Computed values

Within HSE, fluorite-type PtSn2 ((110) in-plane biaxial strain of +2.4%) is found to have a computed Eg of 0.00 eV. Si1 Zn2 (space group #225) was studied in WC, where its average volume per atom equals 16.4 Å³/atom. lithium hexafluorotitanate (space group #225) was studied in GGA-PBEsol (remark: doubtful), where its effective mass of electrons equals 6.03 m0. Within GGA-PBEsol, SrCa2PbTe3Se (space group Pm) is found to have an εs of 20.6.